Simulation summary

Ga2AlTe3 [C2/m]; rVV10; hole mass (harmonic mean over directions) 0.357 m_e; shear modulus (Hill average) 14.01 GPa; Young's modulus (Hill average) 35.40 GPa; Poisson's ratio (Hill average) 0.263
cubic Bi<sub>3</sub>Rh<sub>4</sub>Zr<sub>4</sub>Sb [P-43m]; PBEsol; hole mass (harmonic mean over directions) 0.391 m_e; shear modulus (Hill average) 59.80 GPa; Young's modulus (Hill average) 157.1 GPa; highest zone-centre vibration of the computed cell 211.1 cm⁻¹; energy of mixing from ZrRhSb and ZrRhBi in the F-43m structure 1.442 meV/atom; Poisson's ratio (Hill average) 0.314
monoclinic MgAgKS<sub>2</sub> [P2/c]; mTASK (remark: doubtful); hole mass (harmonic mean over directions) 0.744 m_e
In3AuO6 [P-1]; PBEsol; hole mass (harmonic mean over directions) 1.190 m_e; shear modulus (Hill average) 57.03 GPa; Young's modulus (Hill average) 153.1 GPa; highest zone-centre vibration of the computed cell 632.4 cm⁻¹; Poisson's ratio (Hill average) 0.342; longitudinal speed of sound in a polycrystal 5.269 km/s